First-principles data

Within DFT (PBE), a sheet of VS2 is found to have a lowest q = 0 optical phonon frequency ν$_{opt}$ (minus sign if imaginary) of 227.3 cm^-1. InBNSb (R3m) was studied in DFT (LDA), where its lowest q = 0 optical phonon frequency ν$_{opt}$ (minus sign if imaginary) equals 81.91 cm^-1. Within PET-OMat-S (machine-learned potential), La$_{3}$AlB (Pm$\bar{3}$m) is found to have a lowest q = 0 optical phonon frequency ν$_{opt}$ (minus sign if imaginary) of -46.17 cm^-1. Ga$_{4}$PN$_{3}$ (P$\bar{4}$3m) was studied in GFN1-xTB (tight binding), where its lowest q = 0 optical phonon frequency ν$_{opt}$ (minus sign if imaginary) equals 103.9 cm^-1.